Compound; Space group; Case; Theory; Remark; Result
ordered Na0.8Li0.2I; Immm; -; PBEsol+D3(BJ); -; computed lowest direct band-gap energy E_dir 3.535 eV
MgCd2S2Se; I-4m2; -; DFT (r2SCAN); -; atomic volume 25.5 Å^3/atom
BeCdSn2SbAs3; Cm; under biaxial strain of -3.6% in the (001) plane, other dimensions fixed; DFT (r2SCAN); without LO-TO splitting; highest phonon wavenumber at q = 0 (without LO–TO splitting) 533 1/cm
ScZrRhCu; F-43m; +1.5% biaxial strain in the (001) plane; DFT (PBEsol); -; computed Eg 0.00 eV